hybrid DFT (HSE06) gives Pb5SSe3Te in Imm2, No. 44 a mean distance from Te to its 6 nearest neighbours of 3.181 Å. hybrid DFT (HSE06) predicts that Sr4STe2Se in Cmmm has a mean distance from Te to its 6 nearest neighbours of 3.226 Å. DFT (PBEsol) gives GePb2SeTe2 in C2/c, No. 15 a mean distance from Te to its 6 nearest neighbours of 3.118 Å and a mean distance from Se to its 6 nearest neighbours of 3.010 Å. DFT (PBEsol) gives Ge5Se3SnTe3 in Cm, No. 8 a mean distance from Te to its 6 nearest neighbours of 2.984 Å. DFT (r2SCAN) gives LaNa2S3SbTe in Pm, No. 6 a mean distance from Te to its 6 nearest neighbours of 3.129 Å and a mean distance from S to its 6 nearest neighbours of 2.952 Å. DFT (PBEsol) gives Li8O16Se3Te in P2, No. 3 a mean distance from Te to its 6 nearest neighbours of 1.954 Å and a mean distance from Se to its 6 nearest neighbours of 1.843 Å. DFT (r2SCAN) predicts that FeSb3Se2Te2Y8 in C2/m, No. 12 has a mean distance from Te to its 6 nearest neighbours of 3.198 Å and a mean distance from Se to its 6 nearest neighbours of 3.000 Å. hybrid DFT (HSE06) gives Ca2MgS2Te in Immm, No. 71 a mean distance from Te to its 6 nearest neighbours of 3.003 Å. DFT (PBEsol) predicts that Ge2Pb4Se5Te in C2/m, No. 12 has a mean distance from Te to its 6 nearest neighbours of 3.094 Å and a mean distance from Se to its 6 nearest neighbours of 2.977 Å. hybrid DFT (HSE06) predicts that Ba2SSr4Te5 in P-1, No. 2 has a mean distance from Te to its 6 nearest neighbours of 3.389 Å. DFT (r2SCAN) gives LaNa2S2SbTe2 in P2/m, No. 10 a mean distance from Te to its 6 nearest neighbours of 3.086 Å and a mean distance from S to its 6 nearest neighbours of 3.101 Å. DFT (r2SCAN) predicts that Ca6SeTe5 in C2/m, No. 12 has a mean distance from Te to its 6 nearest neighbours of 3.180 Å. DFT (r2SCAN) predicts that S8SeTeY8 in P-1, No. 2 has a mean distance from Te to its 6 nearest neighbours of 3.018 Å. hybrid DFT (HSE06) gives Pb12S10SeTe in C2/m, No. 12 a mean distance from Te to its 6 nearest neighbours of 3.154 Å and a mean distance from Se to its 6 nearest neighbours of 3.058 Å. DFT (r2SCAN) gives GeSc6Te5 in C2/m, No. 12 a mean distance from Te to its 6 nearest neighbours of 2.984 Å. DFT (PBEsol) gives Pb4S2Se3Sn2Te in Cm, No. 8 a mean distance from Te to its 6 nearest neighbours of 3.157 Å and a mean distance from Se to its 6 nearest neighbours of 3.033 Å. DFT (PBEsol) predicts that Te2Zr in C2/m, No. 12 has a mean distance from Te to its 6 nearest neighbours of 3.093 Å. DFT (PBEsol) gives Pb2SSeSnTe in Cm, No. 8 a mean distance from Te to its 6 nearest neighbours of 3.150 Å and a mean distance from Se to its 6 nearest neighbours of 3.072 Å. DFT (PBEsol) gives Cd2Pb2S5Sn4Te3 in Cm, No. 8 a mean distance from Te to its 6 nearest neighbours of 3.073 Å and a mean distance from S to its 6 nearest neighbours of 2.978 Å. DFT (PBEsol) predicts that Pb3Sn3Te2Se4 in Cm has a mean distance from Te to its 6 nearest neighbours of 3.123 Å and a mean distance from Se to its 6 nearest neighbours of 3.056 Å. DFT (r2SCAN) predicts that Bi3SSc6Te2 in C2/m, No. 12 has a mean distance from Te to its 6 nearest neighbours of 2.967 Å and a mean distance from S to its 6 nearest neighbours of 2.690 Å. DFT (PBEsol) predicts that LaNa2Te4Y in P2/m, No. 10 has a mean distance from Te to its 6 nearest neighbours of 3.179 Å.